Simulation summary

SevenNet-0 (machine-learned potential) gives Ba2OBr2 (Cmmm) an E_form of -2.41 eV/atom.
PBEsol predicts that ordered Ba0.5Sr0.5O (Imma) (C2/m atomic arrangement) has an E_form of -2.65 eV/atom.
PBE+D3 predicts that ordered Al0.5Ga0.5As (P4/mmm) has an E_form of -0.15 eV/atom.
PBE+U gives Mo4Cr2TlO17 (P-3m1) an E_form of -1.85 eV/atom.